SrCo<sub>2</sub>Si (R-3m, no. 166); r²SCAN; unscreened plasma energy of free electrons 4.04 eV; least unscreened plasma energy over polarisations 0.23 eV; lowest plasmon 13.13 eV; plasmonic quality −ε1/ε2 at 633 nm 0.22; sunlight absorbed by an opaque piece 49 %; daylight through a 10 nm film 32 %
Mg<sub>2</sub>Pt<sub>9</sub>Ge (P4/mmm, no. 123); r²SCAN; unscreened plasma energy of free electrons 4.46 eV; least unscreened plasma energy over polarisations 3.85 eV; lowest plasmon 20.23 eV; sunlight absorbed by an opaque piece 38 %; daylight through a 10 nm film 12 %; width of hyperbolic range 0.00 eV
CuZn<sub>4</sub>Ga (I4/mcm, no. 140); r²SCAN; unscreened plasma energy of free electrons 6.68 eV; least unscreened plasma energy over polarisations 6.38 eV; lowest plasmon 12.74 eV; plasmonic quality −ε1/ε2 at 633 nm 0.78; sunlight absorbed by an opaque piece 22 %; daylight through a 10 nm film 13 %
CaPd6As4 (P-6m2); r²SCAN; unscreened plasma energy of free electrons 3.42 eV; least unscreened plasma energy over polarisations 3.05 eV; lowest plasmon 16.59 eV; plasmonic quality −ε1/ε2 at 633 nm 0.38; sunlight absorbed by an opaque piece 42 %; daylight through a 10 nm film 38 %
La<sub>3</sub>Ag<sub>2</sub>Zn<sub>2</sub> (Immm, no. 71); r²SCAN; unscreened plasma energy of free electrons 2.80 eV; least unscreened plasma energy over polarisations 2.35 eV; lowest plasmon 11.04 eV; plasmonic quality −ε1/ε2 at 633 nm 0.94; sunlight absorbed by an opaque piece 34 %; daylight through a 10 nm film 35 %
GdPt (Pnma); r²SCAN; unscreened plasma energy of free electrons 3.72 eV; least unscreened plasma energy over polarisations 3.37 eV; lowest plasmon 12.52 eV; sunlight absorbed by an opaque piece 47 %; daylight through a 10 nm film 30 %; width of hyperbolic range 0.00 eV
MgIn<sub>3</sub> (Pm-3m, no. 221); r²SCAN; unscreened plasma energy of free electrons 8.76 eV; lowest plasmon 11.40 eV; plasmonic quality −ε1/ε2 at 633 nm 2.5; sunlight absorbed by an opaque piece 10 %; daylight through a 10 nm film 14 %; mean interband ε2 from 800 to 2500 nm 92
SrRh<sub>2</sub>As<sub>2</sub> (P4/nmm, no. 129); r²SCAN; unscreened plasma energy of free electrons 4.12 eV; least unscreened plasma energy over polarisations 2.59 eV; lowest plasmon 16.77 eV; plasmonic quality −ε1/ε2 at 633 nm 0.34; sunlight absorbed by an opaque piece 43 %; daylight through a 10 nm film 39 %
Y<sub>2</sub>NiCu<sub>3</sub>Ga<sub>4</sub> (P-4m2, no. 115); r²SCAN; unscreened plasma energy of free electrons 5.27 eV; least unscreened plasma energy over polarisations 4.24 eV; lowest plasmon 13.98 eV; plasmonic quality −ε1/ε2 at 633 nm 0.82; sunlight absorbed by an opaque piece 34 %; daylight through a 10 nm film 38 %
dhcp Gd (P6<sub>3</sub>/mmc, no. 194); r²SCAN; unscreened plasma energy of free electrons 2.54 eV; least unscreened plasma energy over polarisations 0.61 eV; lowest plasmon 11.81 eV; sunlight absorbed by an opaque piece 47 %; daylight through a 10 nm film 29 %; width of hyperbolic range 0.06 eV
Y<sub>5</sub>Pd<sub>4</sub>Pt (P4/mmm, no. 123); r²SCAN; unscreened plasma energy of free electrons 6.20 eV; least unscreened plasma energy over polarisations 5.95 eV; lowest plasmon 11.11 eV; plasmonic quality −ε1/ε2 at 633 nm 0.68; sunlight absorbed by an opaque piece 39 %; daylight through a 10 nm film 48 %
Sr<sub>2</sub>RhPdAl<sub>4</sub> (Amm2, no. 38); r²SCAN; unscreened plasma energy of free electrons 4.21 eV; least unscreened plasma energy over polarisations 3.17 eV; lowest plasmon 12.89 eV; plasmonic quality −ε1/ε2 at 633 nm 0.66; sunlight absorbed by an opaque piece 40 %; daylight through a 10 nm film 48 %
BaSn<sub>3</sub> (R-3m, no. 166); r²SCAN; unscreened plasma energy of free electrons 3.21 eV; least unscreened plasma energy over polarisations 2.68 eV; lowest plasmon 11.61 eV; plasmonic quality −ε1/ε2 at 633 nm 0.25; sunlight absorbed by an opaque piece 36 %; daylight through a 10 nm film 21 %
YHg<sub>3</sub> (P6<sub>3</sub>/mmc, no. 194); r²SCAN; unscreened plasma energy of free electrons 5.18 eV; least unscreened plasma energy over polarisations 5.11 eV; lowest plasmon 11.14 eV; plasmonic quality −ε1/ε2 at 633 nm 0.93; sunlight absorbed by an opaque piece 29 %; daylight through a 10 nm film 30 %
ScFe2B2C (I4/mmm); r²SCAN; unscreened plasma energy of free electrons 3.49 eV; least unscreened plasma energy over polarisations 2.34 eV; lowest plasmon 20.34 eV; plasmonic quality −ε1/ε2 at 633 nm 0.08; sunlight absorbed by an opaque piece 42 %; daylight through a 10 nm film 24 %
Cs<sub>2</sub>MgInSb<sub>2</sub> (Ibam, no. 72); r2SCAN+rVV10; unscreened plasma energy of free electrons 2.21 eV; least unscreened plasma energy over polarisations 0.11 eV; lowest plasmon 0.82 eV; interband onset 1.01 eV; width of clear window above plasmon 0.19 eV; sunlight absorbed by an opaque piece 65 %
LaSc<sub>2</sub>Ag<sub>2</sub>Sn<sub>2</sub> (R-3m, no. 166); r²SCAN; unscreened plasma energy of free electrons 2.50 eV; least unscreened plasma energy over polarisations 2.37 eV; lowest plasmon 12.52 eV; sunlight absorbed by an opaque piece 53 %; daylight through a 10 nm film 24 %; width of hyperbolic range 0.00 eV
ScAg<sub>5</sub>Zn<sub>6</sub> (Immm, no. 71); r²SCAN; unscreened plasma energy of free electrons 5.02 eV; least unscreened plasma energy over polarisations 4.63 eV; lowest plasmon 11.10 eV; plasmonic quality −ε1/ε2 at 633 nm 0.93; sunlight absorbed by an opaque piece 27 %; daylight through a 10 nm film 21 %
RhPt<sub>3</sub>Bi<sub>4</sub> (P2/m, no. 10); r²SCAN; unscreened plasma energy of free electrons 6.18 eV; least unscreened plasma energy over polarisations 5.67 eV; lowest plasmon 13.57 eV; plasmonic quality −ε1/ε2 at 633 nm 0.76; sunlight absorbed by an opaque piece 30 %; daylight through a 10 nm film 24 %
Sc<sub>3</sub>Pd<sub>2</sub>Si<sub>4</sub> (C2/m, no. 12); r²SCAN; unscreened plasma energy of free electrons 3.16 eV; least unscreened plasma energy over polarisations 2.22 eV; lowest plasmon 16.79 eV; sunlight absorbed by an opaque piece 47 %; daylight through a 10 nm film 25 %; width of hyperbolic range 0.00 eV
Mg<sub>8</sub>RhAg<sub>2</sub> (Immm, no. 71); r²SCAN; unscreened plasma energy of free electrons 5.38 eV; least unscreened plasma energy over polarisations 4.19 eV; lowest plasmon 11.15 eV; plasmonic quality −ε1/ε2 at 633 nm 0.29; sunlight absorbed by an opaque piece 28 %; daylight through a 10 nm film 22 %
SrScGa<sub>4</sub> (P6/mmm, no. 191); r²SCAN; unscreened plasma energy of free electrons 3.48 eV; least unscreened plasma energy over polarisations 1.46 eV; lowest plasmon 13.09 eV; plasmonic quality −ε1/ε2 at 633 nm 0.04; sunlight absorbed by an opaque piece 50 %; daylight through a 10 nm film 35 %
MgMoNi<sub>6</sub> (P4/mmm, no. 123); r²SCAN; unscreened plasma energy of free electrons 2.07 eV; least unscreened plasma energy over polarisations 1.94 eV; lowest plasmon 10.76 eV; plasmonic quality −ε1/ε2 at 633 nm 0.19; sunlight absorbed by an opaque piece 33 %; daylight through a 10 nm film 11 %
NbPdP (Pnma, no. 62); r²SCAN; unscreened plasma energy of free electrons 2.66 eV; least unscreened plasma energy over polarisations 2.48 eV; lowest plasmon 21.28 eV; sunlight absorbed by an opaque piece 46 %; daylight through a 10 nm film 25 %; width of hyperbolic range 0.00 eV